Calculated properties

r²SCAN+rVV10 run on Ru_4/α-cristobalite SiO2(101), F coverage 4.9 per nm², unreacted with the surface (remark: this method missed its lab check; rests on an intact structure that is metastable against reacting with the surface; the program warned about an electronic state; the flat form may be barely stable, or a saddle) finished: energy of the heaped or upright form less the flat-lying form = -0.06 eV
DFT (PBEsol) run on Ir_5 cluster on hydroxylated α-Al2O3(0001) with 15.3 bridging OH groups per nm², unreacted with the surface (remark: the same calculation in r2SCAN+rVV10 missed its lab check; the flat form isn't level) finished: energy of the heaped or upright form less the flat-lying form = -1.40 eV
rev-vdW-DF2 run on Cu5/MoS2 monolayer, freestanding, with 1 in 16 top S atoms vacant, unreacted with the surface (remark: the same calculation in r2SCAN+rVV10 missed its lab check; the flat form isn't level) finished: energy of the heaped or upright form less the flat-lying form = -0.64 eV
RPBE run on Co_3 on NH-terminated TiN(111), NH filling every site of the next N layer, unreacted with the surface (remark: the same calculation in r2SCAN+rVV10 missed its lab check; an idealized termination) finished: energy of the heaped or upright form less the flat-lying form = 2.23 eV
DFT (PBEsol) run on Mn6 cluster on Ru(0001), unreacted with the surface (remark: the same calculation in r2SCAN+rVV10 missed its lab check; a larger cell may hold a lower, longer shape) finished: energy of the heaped or upright form less the flat-lying form = 1.32 eV
rev-vdW-DF2 run on Ti_3 cluster supported on a WSe2 monolayer, unreacted with the surface (remark: the same calculation in r2SCAN+rVV10 missed its lab check; rests on an intact structure that is metastable against reacting with the surface) finished: energy of the heaped or upright form less the flat-lying form = 2.00 eV
r²SCAN+rVV10 run on a 3-atom Au cluster on bare θ-TaN(0001), ending in Ta, unreacted with the surface (remark: this method missed its lab check; the program warned about an electronic state; the slab's magnetism may be an artefact) finished: energy of the heaped or upright form less the flat-lying form = 1.72 eV